When the reaction of HF with the germanium silicate model compound GeF₃-OSi(OH)₃ to break the Ge–O bond under aqueous conditions (associative pathway, 3 additional explicit waters, etchant concentration 1 mol/L) is calculated with r2SCAN-D4/SMD//B3LYP-D4 (remark: this method missed its lab check; no saddle was found, so a constrained structure stands in for it), the free energy of the Ge–O bond-forming transition state TS1 relative to the isolated reactants at 25 °C is 14.6 kJ mol⁻¹.
When Sn on B's site at the coherent twin boundary on (111) in BP (F-43m) (a rotation twin, charge +1) is calculated with r2SCAN (VASP), the closest tin–phosphorus contact at the position nearest the plane of the fault is 2.327 Å, the Sn off-site displacement (site nearest the fault plane) is 0.02 Å, the QTAIM charge of Sn at a site remote from the fault is 0.9 e, the minimum Sn–P distance far from the fault plane is 2.325 Å and the off-center displacement of Sn far from the fault is 0.01 Å.
We ran r2SCAN with half a core hole on an O atom (of a hydroxyl; neighbours Zn at 2.06 Å (which has 4 O), Zn at 2.07 Å (4 O), In at 2.18 Å (6 O); H at 0.979 Å; 0.98 Å from the defect) at interstitial H (charge +1; as a hydroxyl; nearest metals Zn at 2.3 Å, Zn at 2.5 Å, Zn at 2.5 Å, Zn at 2.5 Å and In at 2.6 Å) in In-Zn-O in the amorphous phase (In:Zn at. ratio 1:3) (1 eV broadening applied, energy calibrant: measured ZnO peak) (remark: not checked against measurements; a learned potential made the glass) and found that its oxygen K-shell absorption cross-section σ at the spectrum's only peak is 1.49 Mb.
We ran ωB97M-V/SMD//B3LYP-D4 with no outer waters on the aqueous complex-formation reaction Cu(H₂O)₄⁺ + C₆H₈N₃O₂⁻ = Cu(C₆H₈N₃O₂)(H₂O)⁰ + 3 H₂O (ligand, in any protonation state: L-histidinate) (remark: this method missed its lab check; the method's mean absolute error on like measurements is 9.3 log units) and found that its base-10 logarithm of the binding constant K at 25 °C is 14.1 and its ΔrG° at 25 °C is -80.6 kJ mol⁻¹.
We ran transition-state theory on HSE06-D3(BJ)//r2SCAN+rVV10 with a ωB97M-V cluster correction on the reaction O-SnCl3* + NH3 → O-SnCl2(NH2)* + HCl (co-reactant's ligand exchange; following O-H* + SnCl4 → O-SnCl3* + HCl; the grafted Sn is bonded to one O of the surface) on α-cristobalite SiO₂(101) with a single-silanol surface concentration of 4.9 × 10¹⁴ cm⁻² (simulation cell of area 1.63 nm²) (remark: r2SCAN+rVV10 missed its lab check on barriers; a lower path may exist; the products lie above the transition state) and found that its log10(r/s⁻¹) per free site from the gas at 1 Torr and 400 °C is 0.6, its common logarithm of the rate coefficient in s⁻¹ for reaction from the adsorbed state at T = 100 °C is -6.0, its common logarithm of the rate coefficient in s⁻¹ for reaction from the adsorbed state at T = 200 °C is -2.2, its common logarithm of the rate coefficient in s⁻¹ for reaction from the adsorbed state at T = 300 °C is 0.2 and its common logarithm of the rate coefficient in s⁻¹ for reaction from the adsorbed state at T = 400 °C is 2.0.
When ordered Cd-for-In substitution (1 per 8 In sites) in InP (No. 216) (In₇CdP₈ (F4̄3m), uncharged cell, pure shear stress on (111) along [112̄], other stresses zero) is calculated with RPBE, the τ_true(γ = 1.4%) is 0.24 GPa, the τ_true(γ = 3.5%) is 0.61 GPa, the τ_true(γ = 7%) is 1.19 GPa, the τ_true(γ = 10.5%) is 1.74 GPa, the τ_true(γ = 14%) is 2.23 GPa and the τ_true(γ = 17.5%) is 2.67 GPa.
When SiHCl₃ on Si-terminated Mo₃Si(110) with 3.7 preadsorbed PF₃ per nm² (A = 1.35 nm²) is calculated with rev-vdW-DF2, the longest Cl–Si bond in the adsorbed species is 2.05 Å and the Si–H bond distance in the adsorbate is 1.49 Å.
We ran PBEsol + Kubo-Greenwood on N atoms dispersed at random in the lattice interstices of Nb (No. 229) (mean over directions with stationary atoms, 6.0 defects for every 100 sites of the host lattice) (remark: not checked against measurements) and found that its residual resistivity ρ0 is 27.0 micro-ohm cm and its residual resistivity per unit defect concentration is 4.5 μΩ cm per % of sites.
When an O atom (bonded to 3 In and 1 Ga; 2.75 Å from the defect) at an O vacancy (charge +2; the missing O was bonded to 2 In and 1 Ga; nearest metals Ga at 2.0 Å, In at 2.3 Å, In at 2.5 Å, Ga at 2.7 Å and In at 3.0 Å) in In-Ga-O in the amorphous phase (In:Ga at. ratio 2:1) is calculated with HSE06 on r2SCAN geometries (remark: such values missed their lab check; a learned potential made the glass; the sign means little, as η is near 1), the oxygen-17 quadrupolar coupling C_Q is 2.74 MHz.
When an Al vacancy near the SiO₂/Al₀.₂₅Ga₀.₇₅N interface, polar faces of Al₀.₂₅Ga₀.₇₅N (3.1 Å into the Al₀.₂₅Ga₀.₇₅N from interface 1, the metal face, (0001), of Al₀.₂₅Ga₀.₇₅N against SiO₂, site bonded to 4 N) is calculated with HISS (remark: one site in one model; shallow levels aren't counted; the defect moves or rebonds away from this site; includes a wider rearrangement of the stack; a broken-symmetry spin state), the energetically favoured charge state with EF at the top of the Al₀.₂₅Ga₀.₇₅N valence band is 4 e and the stable charge state at the CBM of Al₀.₂₅Ga₀.₇₅N is -3 e.
We ran HSE06 + one-dimensional multiphonon theory on a vacant La site in rhombohedral perovskite AlLaO₃ (total magnetization (μB): 1 for q = -2, 0 for q = -3) (remark: from an extrapolated curve; near or past the s-wave limit, so it only shows fast capture; such values missed their lab check badly, and real capture can be far faster) and found that its hole trapping cross-section at 300 K, direct multiphonon mechanism, trap charge -3 before capture is 4.8e-13 cm², its hole trapping cross-section at 150 K, direct multiphonon mechanism, trap charge -3 before capture is 9.4e-13 cm², its hole trapping cross-section at 450 K, direct multiphonon mechanism, trap charge -3 before capture is 3.1e-13 cm², its direct multiphonon hole capture coefficient at 300 K for the defect in charge state -3 is 3.4e-06 cm³/s and its local Arrhenius activation energy of the cross-section for capturing a hole at charge -3, near 300 K is -0.03 eV.
When In–N bond cleavage in InF₂(H₂O)-NHIn(OH)₂(H₂O) (a cluster model of InN) by HF together with H₃O⁺ in aqueous solution (extra explicit H2O: 3, etchant: 1 mol/L, preassociated, pathway: metal binds incoming ligand first) is calculated with LC-ωPBE-D3(BJ)/SMD//B3LYP-D4 (remark: this method missed its lab check; the metal has fewer neighbors than in many solids, so may react far more easily than its film; the metal may hold too few waters; ωB97M-V's barriers on metals are below measured ones; forms with a further bridge, which can be much lower, were left out), the activation free energy at 25 °C (largest rise from the reactants or any earlier minimum) is 84.1 kJ mol⁻¹ and the log10 of the Eyring rate constant per bond (s⁻¹) at 25 °C and 1 M preassociated etchant is -1.9.
When AlN with dual cation substitution by Zn (16.7%) and Si (16.7%) in the layered-hexagonal (h-BN-type) phase, layers held planar (lattice-matched in plane to wurtzite (0001), biaxially strained by +3%, one SQS supercell (Al₃₂Zn₈Si₈N₄₈)) is calculated with DFT (LDA) (remark: not checked against measurements), the unit-cell parameter a is 3.172 Å and the cell parameter c is 4.315 Å.
When the reaction Ru(cymene)(chd)(g) + 5 CH3CH(CH3)OH(g) → Ru(s) + 5 CH3C(CH3)O(g) + 8 C2H4(g) (chd: 1,3-cyclohexadiene, cymene: p-cymene) is calculated with ωB97M(2) with measured sublimation enthalpies (remark: the same calculation in ωB97M-V missed its lab check), the reaction enthalpy ΔH at T = 298 K is 6.68 eV.
When Al on Hf's site next to Sn on Hf's site in monoclinic HfO2 (P21/c) (in its lowest form at each charge) is calculated with DD-r2SCAN (remark: not checked against measurements), the relaxation volume ΔV_rel of the -1 charge state, Fermi energy at the valence band edge is -2.6 Å3, the relaxation volume in charge state -1 with the Fermi level at the conduction band minimum is -3.8 Å3, the strain derivative of the defect formation energy, dE_f/dε, for biaxial tension in the (001) plane, q = -1, EF at the VBM is 208 meV/% and the first derivative of the defect formation energy with respect to tensile strain, [100] uniaxial stress, q = -1, Fermi level pinned at the top of the valence band is -18 meV/%.
When the Ru(0001)/bcc Ta(110) CSL heterointerface containing Zr (Γ = 1/0.76 atoms/nm², 6:5 interface supercell, twisted by 19.5°, Ta lattice strained 0.2% and -1.8%) is calculated with RPBE (remark: the same calculation in r2SCAN missed its lab check; an idealized interface, with no sites tried inside the Ta; the conductor would break within itself first), the solute-induced change in the work of separation per solute atom in the Rice-Wang model, solute on the Ru side after fracture (negative = embrittling) is -0.95 eV.
We ran DFT-PBEsol on wurtzite AlN with Li on 4.17% of the cation sites and P on 4.17% of the cation sites (stress-free, one quasi-random Al44Li2P2N48 cell, uniform polarization reversal through the layered hexagonal structure) (remark: the same calculation in r2SCAN+rVV10 missed its lab check; real films switch at far lower fields) and found that its intrinsic Ec from the steepest slope of the path (forward) is 26.6 MV/cm and its intrinsic coercive field for backward switching, from the steepest slope of the energy path is 26.4 MV/cm.
When a self-supporting film (orientation (111), thickness 0.71 nm) of Au (No. 225) (thickness: 3 atomic layers, top-side adsorbate: ordered H at 6.8 atoms/nm², temperature: 300 K, transport direction: [12̄1]) is calculated with DFT-r2SCAN (remark: not checked against measurements; the adsorbed layer is unstable against desorbing as molecules), the conductance per unit width in the ballistic limit (Fermi energy shifted by -0.2 eV) is 6.74 G₀/nm, the conductance per unit width in the ballistic limit (Fermi energy shifted by -0.1 eV) is 7.20 G₀/nm, the conductance per unit width in the ballistic limit (Fermi energy shifted by +0.1 eV) is 6.03 G₀/nm and the conductance per unit width in the ballistic limit (Fermi energy shifted by +0.2 eV) is 5.97 G₀/nm.
When an O atom (bonded to 1 Ga and 2 Zn; 3.97 Å from the defect) at interstitial H (charge +1; as a hydroxyl; nearest metals Zn at 2.4 Å, Zn at 2.6 Å, Ga at 2.6 Å, In at 2.8 Å and Ga at 2.8 Å) in amorphous indium gallium zinc oxide with an atomic ratio of In:Ga:Zn = 1:1:2 is calculated with DFT-r2SCAN (remark: not checked against measurements; a learned potential made the glass; without the cell's charged background, about 0.2 eV higher per unit of positive charge; with the core hole its sign may differ), the initial-state O 1s core-level shift (CLS) from the mean O binding energy in the defect-free film is -0.32 eV and the initial-state O 1s core-level binding energy shift relative to the same atom in the defect-free structure is 0.20 eV.
We ran HSE06 ΔSCF on r2SCAN+rVV10 geometries on a surface Al atom (bonded to 5 O; 2.4 Å below the adsorbate-free surface's top heavy atom) beside intact adsorbed ZrCl4 on clean amorphous Al₂O₃ surface (surface concentration Γ = 0.90 nm⁻²) (remark: its lab check passed, but had no case like this; one small patch, and a learned potential made the glass; its calibration, in a metal, may not carry over; at best metastable, as a reacted form is lower) and found that its EB(Al 2p3/2) (adsorbate-free surface E_vac = 0, calibrated to one experimental line) is 80.25 eV.
When P21/c Hf₀.₅Zr₀.₅O₂ with 3.12% of the cations replaced by Zn and 3.12% by W (cell and ions relaxed to zero stress, single Hf₁₅Zr₁₅ZnWO₆₄ SQS cell) is calculated with DFT-PBEsol (remark: not checked against measurements), the total energy relative to the ferroelectric orthorhombic phase (Pca21) is -52.1 meV per formula unit.
When the reaction HF* + O* → OH* + F* on Al/Cu-terminated θ-CuAl2(101) is calculated with r2SCAN+rVV10//rev-vdW-DF2 (remark: the same calculation in rev-vdW-DF2 missed its lab check; the top lies below the separated reactants or products), the activation barrier with respect to the separately adsorbed reactants is -0.11 eV.
We ran LAK ΔSCF on r2SCAN geometries on an O atom (of a hydroxyl; neighbours Ga at 1.88 Å (which has 5 O), Zn at 2.02 Å (4 O); H at 0.994 Å; 0.99 Å from the defect) at interstitial H (charge +1; as a hydroxyl; nearest metals Zn at 2.2 Å, Ga at 2.3 Å, Zn at 2.4 Å, Zn at 2.6 Å and Ga at 2.6 Å) in Ga-Zn-O in the amorphous phase (Ga:Zn at. ratio 1:1) (remark: a learned potential made the glass; without the cell's charged background, about 0.2 eV higher per unit of positive charge) and found that its O 1s core-level binding energy shift relative to the O average in the defect-free film is 0.90 eV.
When a surface In atom (bonded to 5 O, and to O of the adsorbate; 1.1 Å below the adsorbate-free surface's top heavy atom) beside intact adsorbed MoO2Cl2 on bare (111) slab of bixbyite-phase In₂O₃ (surface concentration Γ = 0.56 nm⁻²) is calculated with PBEsol ΔSCF on r2SCAN+rVV10 geometries (remark: its lab check passed, but had no case like this; at best metastable, as a reacted form is lower), the In 3d5/2 binding energy shift relative to the substrate peak is 0.48 eV.